With DFT-PBEsol, we obtain for Li2Ni2TeO6 (C2/m) (remark: not the ground state) a mean Li-site bond distance (CN = 4) of 2.144 Å. Calculations on Li2HgSiSSe3 (Cm) with DFT-HSE06 yield a mean Li-site bond distance (CN = 4) of 2.499 Å.